compound & case & theory & remark & lower bound on the transition state's imaginary frequency [cm-1] \\
\hline
hydroxylated hexagonal La2O3(0001), with 10.0 OH per nm² & reaction O-AlMeCl* + H2O → O-AlCl(OH)* + CH4 (co-reactant's ligand exchange; following O-H* + AlMe2Cl → O-AlMeCl* + CH4; the grafted Al is bonded to one O and one OH of the surface), 1.20 nm² cell & r2SCAN+rVV10 & the saddle covers only a later part of the step & 853 \\